crystal; symmetry; case; method; remark; result
Zr3IrCo2; P-3m1; -; OFR2; not the ground state; "electronic density of states near the Fermi level (within about 0.4 eV) 0.675 states/eV per atom; near-EF spin polarization 28.13 %; largest local spin magnetic moment μ_spin 1.397 μ_B"
Pd2Au5AgHg; P-1; P-1-type order, 0% pairs of dissimilar atoms; DFT-PBEsol; -; "electronic density of states near the Fermi level (within about 0.4 eV) 0.338 states/eV per atom; total energy with respect to the Cm-ordered phase 0.905 meV per atom"